Calculated properties

- gas-phase dissociative electron attachment e⁻ + SiMe3(OtBu) → SiMe3⁻ + OtBu: CCSD(T)//ωB97X-D3(BJ) (remark: not checked against measurements) 0 K thermochemical limit for the reaction 4.24 eV
- Rh (Fm-3m), cleavage through a sheet of Y on Rh sites in the (111) plane, 4.0 Y per nm² or 1 per 4 primitive cells of the plane, neutral cell, cut between atomic planes 2.19 Å apart: r2SCAN (remark: this method missed its lab check; r2SCAN probably overstates the clean faces' magnetism) change in relaxed work of separation per Y atom (bulk-to-surface segregation energy, negative if embrittling) -1.37 eV, relaxed (W_sep − W_sep,pure)/W_sep,pure -19.3 %
- otherwise clean Ge(001)-2×1 under +1.5% in-plane strain, reaction SiH3* → SiH2* + H* (decomposition of an adsorbed fragment; the group's H moves to a surface Ge atom that is three or more bonds from its site, and its Si atom bonds to a surface Ge atom that is two bonds from its site) at the two atoms of one dimer (Ge-SiH3 and Ge-H), A = 2.64 nm² per surface cell: HSE06-D3(BJ)//r²SCAN+rVV10 (remark: r2SCAN+rVV10 missed its lab check on barriers; a lower path may exist; other bonds change too; the products lie above the transition state; the saddle covers only part of the step) activation energy 1.50 eV
- one Ca atom on free-standing monolayer 1H-MoSe2 with two Se vacancies, one in each face and as close as they can be: HSE06+rVV10 on r²SCAN+rVV10 geometries (remark: not checked against measurements) permeation barrier across the sheet, referenced to the landing site 2.99 eV
- the gas-phase protolysis RuClF4 + HCl → RuCl2F3 + HF: transition-state theory with Eckart tunneling on r²SCAN-D4//ωB97X-D3(BJ) (remark: the same calculation in ωB97M-V missed its lab check on rates; overstated, as the saddle lies below the reactants) log₁₀[k_∞(100 °C)/(cm³ molec⁻¹ s⁻¹)] -9.4, log₁₀[k_∞(200 °C)/(cm³ molec⁻¹ s⁻¹)] -9.4, log₁₀[k_∞(300 °C)/(cm³ molec⁻¹ s⁻¹)] -9.5, log₁₀[k_∞(400 °C)/(cm³ molec⁻¹ s⁻¹)] -9.8
- amorphous In-Ga oxide (In:Ga = 1:2), O atom (bonded to 2 In and 1 Ga; 2.77 Å from the defect) at interstitial H (charge -1; as H on metal; nearest metals Ga at 1.6 Å, Ga at 2.0 Å, Ga at 2.9 Å, Ga at 3.0 Å and In at 3.1 Å): r2SCAN (remark: such values missed their lab check; a learned potential made the glass; usually not the lowest form at this charge) ¹⁷O quadrupolar coupling constant C_Q 5.02 MHz, EFG tensor asymmetry 0.24
- monoclinic As2Se3 (P2_1/c), substitutional Ni impurity at the As site, site 4e (3 × Se, mean bond length 2.42 Å): HSE06 (remark: this method missed its lab check) max. stable charge state q 1 e, lowest value of q among the stable charge states -1 e
- amorphous InZnO_x (In/Zn = 2/1), 11 O atoms (those within 4 Å of the defect) at an O vacancy holding one H (charge -1; as H on metal; the missing O was bonded to 3 In and 1 Zn; nearest metals In at 1.8 Å, In at 2.3 Å, Zn at 2.7 Å, In at 3.7 Å and In at 3.8 Å): r2SCAN (remark: not checked against measurements; a learned potential made the glass; it may ionize in a larger cell; metals trap two of the electrons, and in HSE06 such forms are almost never as stable as charge +1; without the cell's charged background, about 0.2 eV higher per unit of positive charge) initial-state ⟨E_B(defect) − E_B(no defect)⟩ for the O 1s level of the same atoms 0.00 eV
- Ca/Zr co-substituted AlN in the layered hexagonal phase, kept flat, with cation-site fractions of 8.33% and 8.33%, respectively, in-plane cell vectors of the wurtzite phase's (0001) plane scaled by +2% biaxial strain, one special quasi-random Al40Ca4Zr4N48 cell: HSE06 on r²SCAN+rVV10 geometries (remark: this method missed its lab check) calculated band gap E_g (counting any defect levels) 2.63 eV
- β-Si3N4 (P63/m), Al on Si's site next to B on Si's site, in its lowest form at each charge: HSE06 (remark: not checked against measurements) change in defect formation energy at -1.5% volumetric strain under hydrostatic deformation, charge state 0 -16 meV, change in defect formation energy at +1.5% volumetric strain under hydrostatic deformation, charge state 0 2 meV, ΔE_form (-2% biaxial strain, (001) plane, q = 0) 318 meV, ΔE_form (+2% biaxial strain, (001) plane, q = 0) -503 meV, formation enthalpy change of the defect in charge state 0 with uniaxial loading along [100] to -1% strain, preferred orientation -23 meV, formation enthalpy change of the defect in charge state 0 with uniaxial loading along [100] to +1% strain, preferred orientation -143 meV
- bulk AlN (P63mc) in which carbon occupies 2.78% of the aluminum positions (impurity density 1.3×10²¹ cm⁻³), periodic array of neutral dopants, undoped r2SCAN lattice, site symmetry m, no SOC: HSE06 on r²SCAN geometries (remark: not checked against measurements) calculated average energy above E_V of the second-lowest minority-spin defect band in the gap 5.45 eV, calculated bottom of the second-lowest minority-spin impurity band in the forbidden gap, referenced to the valence band top 5.30 eV, calculated top edge of the second-lowest spin-minority impurity band in the band gap relative to the valence band maximum 5.52 eV, filled fraction of the second-lowest in-gap impurity band (minority spin) 0.0 %, share of the second-lowest minority-spin impurity band in the gap residing on C 45 %, share of the second-lowest minority-spin intragap impurity band carried by the host atoms adjacent to the C dopant 11 %
- single silver adatom at the B-type step edge, with its triangular microfacet, on platinum (111): r²SCAN+rVV10 (remark: the slab's magnetism may be an artefact) relative energy of the lower-edge step site (terrace = 0) -0.586 eV